compound & space group & case & theory & remark & result \\
\hline
a-In–Ga–Zn–O with cation ratio In:Ga:Zn = 3:2:1 & - & Ga atom (bonded to 4 O; 3.47 Å from the defect) at an O vacancy (charge 0; the missing O was bonded to 3 In; nearest metals In at 1.7 Å, In at 2.0 Å, In at 2.3 Å, Ga at 3.0 Å and Ga at 3.5 Å) & HSE06 on r2SCAN geometries & such values missed their lab check; a learned potential made the glass & ⁷¹Ga quadrupole coupling constant (C_Q) 22.0 MHz \\
fluorinated monoclinic HfO2(-111), with 18.3 F per nm² & - & Cl atom (bonded to Ta; Cl-Ta 2.26 Å; one of 2 alike) of intact adsorbed TaCl5, coverage 0.76 per nm² & r2SCAN on r2SCAN+rVV10 geometries & the surface is metastable, as it has a lower form; partly dissociated, with a bond stretched by over 18%; a bond of the surface opens & Cl Bader charge (ground state) -0.46 e; final-state Bader charge of Cl, including the core-hole charge 0.14 e; change in adsorbate Bader electron population from the ground state to the core-hole state (overestimates electron transfer) 0.14; spread of the Cl 2p3/2 initial-state shifts across like atoms (highest minus lowest) 0.16 eV \\
adsorbate-free Ta(110) & - & surface Ta atom (bonded to 10 Ta, and to 2 C and 2 O of the adsorbate; level with the adsorbate-free surface's top heavy atom) beside the adsorbed product of the step Ru(dmbd)(CO)3 → Ru(dmbd)(CO)2* + CO* (dmbd = 2,3-dimethylbutadiene), θ = 0.81 nm⁻² & r2SCAN on r2SCAN+rVV10 geometries & the product may have lower forms & final-state Bader charge of Ta, including the core-hole charge 0.03 e \\
a-In–Ga–Zn–O with cation ratio In:Ga:Zn = 2:1:3 & - & O atom (bonded to 1 In, 1 Ga and 2 Zn at 1.82 to 2.14 Å), melt-quench model no. 5, without defects & LAK on r2SCAN geometries & such values missed their lab check; a learned potential made the glass & oxygen-17 quadrupolar coupling C_Q -1.78 MHz \\
shorted metal/Zn$_{0.67}$Mg$_{0.33}$O/metal structure ((0001)-oriented wurtzite film, Hf(0001) electrodes) & - & thickness: 8 cation planes, alloy ordering: zigzag chains of the minority cation, electrodes: hcp Hf strained to the film, domain state: single & PBEsol on r2SCAN+rVV10 geometries & not checked against measurements; an interface reacted; a band edge is near the Fermi level in r2SCAN+rVV10, so carriers may spill into the film & normal component of the electric field within the film (negative if directed against the polarisation) 0.6 MV/cm \\
bond scission in adsorbed NHNH to give 2 NH* on Rh(100) & - & - & optB88-vdW//rev-vdW-DF2 & not checked against measurements & ΔE$_{r}$ (each adsorbed species calculated separately) -1.01 eV \\
an O vacancy near the interface of HfO2 on Ge(001) & - & 1.1 Å into the amorphous HfO2 from interface 2, the lower (001) face of Ge against HfO2, at a site bonded to 1 Ge + 1 Hf & TASK & one site in one model; one charge is only metastable; includes a wider rearrangement of the stack; a nearby site is lower; a lower state of another sort isn't counted; not converged with the cell's size; the same calculation in HSE06 missed its lab check & energy of the 0/-1 charge transition level above the valence-band maximum of germanium 2.08 eV; energy of the 0/-2 charge transition level above the valence-band maximum of germanium 1.79 eV \\
β-Si$_{3}$N$_{4}$(0001) at a coverage of 6.0 F nm⁻² plus 6.0 NH nm⁻² & - & ligand transfer F* + AlCl(CH3)2 → Cl* + AlF(CH3)2, which hands Cl to a top Si atom (originally bonded to 3 N and 1 F), 1.50 nm^2 surface supercell & transition-state theory on ωB97M-V//r2SCAN+rVV10 with a CCSD(T) cluster correction & r2SCAN+rVV10 missed its lab check on barriers; a higher saddle may lie on the way & common logarithm of the reaction frequency per free site in s⁻¹ at 150 °C, gas supplied at 1 Torr -10.3; common logarithm of the reaction frequency per free site in s⁻¹ at 250 °C, gas supplied at 1 Torr -8.4; common logarithm of the reaction frequency per free site in s⁻¹ at 350 °C, gas supplied at 1 Torr -7.1; log10 of the kinetic constant in s⁻¹ for the adsorbed molecule passing over the barrier at 150 °C -7.8; log10 of the kinetic constant in s⁻¹ for the adsorbed molecule passing over the barrier at 250 °C -4.1; log10 of the kinetic constant in s⁻¹ for the adsorbed molecule passing over the barrier at 350 °C -1.5 \\
SiH$_{4}$ adsorbed on Ru/Si-terminated CsCl-type RuSi(110) precovered with 12.3 F per nm² & - & cell cross-section 0.97 nm^2 & r2SCAN+rVV10//rev-vdW-DF2 & the same calculation in rev-vdW-DF2 missed its lab check on clean surfaces; the surface itself rearranges; the layer rearranges into a lower form than its reference; an adsorbed state may be short-lived; only a state on top of the layer, and a chemisorbed one may have been missed; it may split as it lands; the layer has a lower arrangement that the search missed; may include a further rebuilding of the surface & E$_{ads}$ (negative if bound) -0.32 eV \\
a-In–Ga–Zn–O with cation ratio In:Ga:Zn = 1:1:2 & - & O atom (bonded to 1 In, 1 Ga and 1 Zn at 1.85 to 2.26 Å), melt-quench model no. 7, without defects & LAK on r2SCAN geometries & such values missed their lab check; a learned potential made the glass & oxygen-17 quadrupolar coupling C_Q 4.25 MHz \\
added Ru atom in a-MgAl$_{2}$O$_{4}$ & - & charge: +1, configurational average over supercells & r2SCAN & a learned potential made the glass & atoms-in-molecules charge of Ru in the pre-migration state 0.59 e; initial-state total magnetic moment for migration 3 Bohr magnetons; distance from Ru to its nearest atom at the start of migration 2.21 Å; strain energy of the glass in the initial state of migration 0.64 eV \\
cubic diamond (C) & - & substitutional Co, charge 0, spin 1/2, about C2v symmetry, nucleus: C with 4 C at 1.53 to 1.55 Å, 3.84 Å from the atom with the most spin, mean of 4 alike & r2SCAN on HSE06 geometries & in a test radical the isotropic part was over 25% off the all-electron value & ¹³C isotropic hyperfine parameter a$_{iso}$ 8.97 MHz; dipolar ¹³C hyperfine coupling constant T (A∥ = a$_{iso}$ + 2T) 1.21 MHz \\
bare NiAl(110) & - & ordered monolayer of the carboxylic acid C13H23F3O2 (R-COOH → RCOO* + ½ H2, R = 12,12,12-trifluorododecyl), 4.33 molecules per nm², 1 per cell & optB88-vdW on rev-vdW-DF2 geometries & not checked against measurements & average reaction energy per adsorbate (uncoated surface and gas as reference, negative = favourable) -3.10 eV \\
surface-hydroxylated anatase TiO$_{2}$(001) (4.7 OH_t/nm²) & - & surface O atom (bonded to 2 Ti, and to Ti of the adsorbate; 1.1 Å below the adsorbate-free surface's top heavy atom) beside the adsorbed product of the step O-TiBr3* + H2O → O-TiBr2(OH)* + HBr (earlier: TiBr4 binds at O-H and loses Br as HBr), θ = 0.78 nm⁻² & PBEsol ΔSCF on r2SCAN+rVV10 geometries & its lab check passed, but had no case like this; the real surface's full reconstruction is left out; the product may have lower forms & O 1s BE (vs. E$_{vac}$ of the adsorbate-free surface, one-point calibration to experiment) 535.86 eV; O 1s binding energy shift relative to the substrate peak 0.18 eV \\
reaction CuI* + Zn* → ZnI* + Cu* on Cu(111) & - & - & harmonic transition-state theory on RPBE//rev-vdW-DF2 & an adsorbate has partly split; no saddle, and the path may rise further & lg(k$_{rev}$/s⁻¹) at 300 °C, site-normalised, unit coverages 11.6 \\
wurtzite ZnO, clean (10$\bar{1}$0) surface & - & ordered monolayer of the thiol C6H6S (R-SH → RS* + H*, R = phenyl, H* on a surface anion) & r2SCAN+rVV10 on rev-vdW-DF2 geometries & not checked against measurements; a small difference, which magnifies errors & grafting energy per additional molecule between grafting densities of 2.39 and 2.98 nm⁻² (negative = favourable) -2.1 eV; grafting energy per additional molecule between grafting densities of 2.98 and 3.98 nm⁻² (negative = favourable) -1.9 eV \\
adsorbate-free Co(0001) & - & surface Co atom (bonded to 9 Co, and to N of the adsorbate; 0.2 Å above the adsorbate-free surface's top heavy atom; one of 2 alike) beside intact adsorbed benzotriazole, θ = 1.19 nm⁻² & RPBE ΔSCF on r2SCAN+rVV10 geometries & its lab check passed, but had no case like this; its calibration, in a metal, may not carry over; about the mean of a spin-split line & Co 2p3/2 BE (vs. E$_{F}$, one-point calibration to experiment) 778.14 eV \\
alpha-Al$_{2}$O$_{3}$ & - & Y-on-Al substitution paired with H in an interstitial position, charge 0, spin 1/2, about C1 symmetry, nucleus: O with 3 Al at 1.87 to 1.94 Å, 1 H at 2.03 Å and 1 Y at 2.29 Å, 2.03 Å from the atom with the most spin & r2SCAN on HSE06 geometries & this charge is never the stable one; in a test radical the isotropic part was over 25% off the all-electron value & isotropic ¹⁷O HFCC -50.1 MHz; axial component of the ¹⁷O hyperfine tensor, (A∥ − A$_{iso}$)/2 -12.3 MHz \\
clean W(110) + 4.7 O/nm² & - & recoil ejection of WO from the surface, WO with its shared ligands kicked outward normal to the surface, its W bonded to 10 surface W and 1 surface O atoms, its O atoms making 2 bonds to surface W, W 1.15 Å under the uppermost atom, 0.85 nm², 0 K & r2SCAN & - & mean length of its W-W bonds to the surface before the kick 2.91 Å; r(W–O) of the bond to the substrate prior to the kick 2.11 Å; mean O-W bond length between it and the substrate before the kick 2.04 Å; intra-group W-O bond length in the unkicked structure 2.08 Å; initial net Bader charge of the group -0.52 e; Bader partial charge on the recoil tungsten atom before it is kicked 0.52 e \\
amorphous oxide of In and Ga in the atomic ratio 1:5 & - & O atom (bonded to 1 In and 2 Ga; 3.05 Å from the defect) at an O vacancy (charge +2; the missing O was bonded to 1 In and 2 Ga; nearest metals Ga at 2.1 Å, Ga at 2.3 Å, In at 2.4 Å, Ga at 3.1 Å and Ga at 3.2 Å) & LAK on r2SCAN geometries & such values missed their lab check; a learned potential made the glass; includes a lasting rearrangement of the glass & oxygen-17 quadrupolar coupling C_Q 4.74 MHz \\
ZnO (wurtzite), Li content 4.17% and B content 4.17% of cation sites & - & zero stress, single Zn$_{44}$Li$_{2}$B$_{2}$O$_{48}$ SQS, homogeneous polarization switching via the nonpolar h-BN-like phase & r2SCAN+rVV10 & this method missed its lab check; real films switch at far lower fields & intrinsic E$_{c}$ from the steepest slope of the path (forward) 21.0 MV/cm; intrinsic coercive field for backward switching, from the steepest slope of the energy path 20.2 MV/cm \\
AlN with dual cation substitution by Mg (8.33%) and Si (8.33%) in the layered-hexagonal (h-BN-type) phase, layers held planar & - & epitaxially strained to the (0001) plane of the wurtzite phase at -2% biaxial strain, single Al$_{40}$Mg$_{4}$Si$_{4}$N$_{48}$ SQS & r2SCAN+rVV10 & - & effective coordination number (ECN) of Al 3.3; average bond distance of Al to its bonded neighbors 1.779 Å; effective coordination number (ECN) of Mg 3.5; average bond distance of Mg to its bonded neighbors 1.893 Å; effective coordination number (ECN) of Si 3.2; average bond distance of Si to its bonded neighbors 1.688 Å \\
second intermediate in the aqueous cleavage of the Si-Sb bond of SiF3-SbH2 (a cluster model of antimony-doped silicon) by HF2⁻ & - & 3 further explicit waters, etchant at 1 mol/L, associative path; at this point: adduct & B3LYP-D4/C-PCM & - & length of the Si–Sb bond to the leaving group 2.727 Å \\
amorphous SiO$_{2}$ with a surface concentration of 1.4 free –OH sites/nm² & - & etch step (*O)SiF3 + H2O(g) → *OH + SiF3(OH)(g) (H2O breaking the last Si-O back bond; once the site has reacted with 2 HF), at the Si atom initially coordinated to three F at 1.56, 1.57 and 1.58 Å and one O at 1.59 Å, breaking the 1.59 Å bond, 1.45 nm² supercell & r2SCAN+rVV10 & one patch of a glass that a learned potential made; one site of one small amorphous model; the surface is metastable, as it has a lower form & Si-O distance at the transition state (a bond that the reaction forms) 1.69 Å; O-H distance at the transition state (a bond that the reaction forms) 1.26 Å; scissile O–H bond length in the transition structure 1.16 Å; scissile Si–O bond length in the transition structure 2.00 Å; lower limit of the transition-state imaginary vibrational frequency 1020 cm⁻¹ \\
CHOH adsorbed on Ru(10-15) precovered with 2.2 tmm per nm² & - & 1.35 nm² cell, tmm: trimethylenemethane & r2SCAN+rVV10//rev-vdW-DF2 & the same calculation in rev-vdW-DF2 missed its lab check on clean surfaces; the layer rearranges into a lower form than its reference; the layer has a lower arrangement that the search missed; the search may have missed a lower arrangement of the layer & formation energy E$_{f}$ with respect to gaseous CH$_{4}$, H$_{2}$O and H$_{2}$ 0.95 eV; change in adsorption energy relative to the clean surface (positive = weaker binding) 0.04 eV \\
gas-phase protolysis TaH2Cp2I + HI → TaHCp2I2 + H2 & - & - & ωB97X-D3(BJ) & - & length of the reacting Ta–H bond in the first reactant 1.74 Å; Mayer bond order in reactant 1 of the Ta–H bond involved in the reaction 0.86; Hirshfeld partial charge on the Ta atom of the first reactant 0.31 e; R_H–I (reacting bond in reactant 2) 1.61 Å; Mayer's bond order for the reacting hydrogen-iodine bond in the second-listed reactant 0.99 \\
SiH3N(CH3)2 adsorbed on Si-terminated NbSi2(10-12) precovered with 16.9 Nb per nm² & - & 1.53 nm² cell & rev-vdW-DF2 & this method missed its lab check on clean surfaces; the surface itself rearranges; the layer rearranges into a lower form than its reference; an adsorbed state may be short-lived; it may split as it lands; the layer is metastable & E$_{ads}$ (negative if bound) -3.18 eV \\
amorphous oxide of In and Zn in the atomic ratio 1:5 & - & Zn atom (bonded to 5 O; to 4 O without the defect; 3.67 Å from the defect) at interstitial H (charge -1; as a hydroxyl; nearest metals Zn at 2.5 Å, Zn at 2.5 Å, Zn at 2.5 Å, Zn at 2.6 Å and Zn at 3.1 Å) & LAK on r2SCAN geometries & such values missed their lab check; a learned potential made the glass; it may ionize in a larger cell; metals trap two of the electrons, and in HSE06 such forms are almost never as stable as charge +1; the sign means little, as η is near 1 & C_Q(⁶⁷Zn) 13.4 MHz \\
Ge$_{4}$SeS$_{3}$ & P$\bar{1}$ & Cr-on-Ge substitution, ordered alloy, 2i site, 2 S + 1 Se nearest neighbours at a mean 2.48 Å, under the growth conditions most favourable to the defect, Δμ_Cr = -1.76 eV, Δμ_Ge = 0 eV & r2SCAN+rVV10 with HSE06 band edges & not checked against measurements & formation energy (charge +1, Fermi level at VBM) 1.02 eV; formation energy (charge 0, Fermi level at VBM) 1.32 eV; formation energy (charge -1, Fermi level at VBM) 2.57 eV; E$_{form}$ (E$_{F}$ at midgap) 1.32 eV \\
6L WSe$_{2}$ with AbA/CaC/BcB/CaC/AbA/BcB stacking & - & atomic planes listed from the bottom, A/B/C for anions and a/b/c for cations & r2SCAN+rVV10 & - & lattice parameter fixed to that of the isolated monolayer 3.303 Å; ΔV (top vacuum − bottom vacuum) -49.3 mV; OOP 2D polarization (positive when pointing up) -0.437 pC/m \\
bare Cu2O(111) & - & C atom (in C8H21N2Si; bonded to 3 H and C, and to Cu of the surface) of reacted SiH2(NHtBu)2 (split into C8H21N2Si (on Cu and O) and OH (with O from the slab, with no bond to the surface)), coverage 0.81 per nm² & r2SCAN+rVV10 & another termination may be more stable; the surface is metastable, as it has a lower form; includes a rearrangement of the slab; other products may be lower & shortest C-H bond distance 1.09 Å; max. C-H bond distance 1.12 Å; C–C bond length 1.54 Å; bond length between adsorbate C and surface Cu 2.30 Å; z − z(top heavy atom of the adsorbate-free surface) 1.4 Å \\
added Ru atom in a-ZnSnO$_{3}$ & - & q = +4, E$_{F}$ = E$_{g}$/2 above the VBM, average of the lowest-energy sites of all cells & r2SCAN & not checked against measurements; a learned potential made the glass; charge or spin leaves the guest in some cells & solution energy with bulk ruthenium as the reference state -0.65 eV; dissolution energy with respect to a free Ru atom -6.92 eV \\